Calculated properties

crystal & space group & case & theory & electronic DOS in a window of about ±0.2 eV centered on the Fermi energy [states/eV per atom] \\
\hline
HfTiSe2Te2 & P3m1 & -1% biaxial strain in the (0001) plane & r2SCAN & 0.277 \\
trigonal MoHfS₃Te & P3m1, No. 156 & at a pressure of 0.5 GPa & HSE06+D3(BJ) & 0.477 \\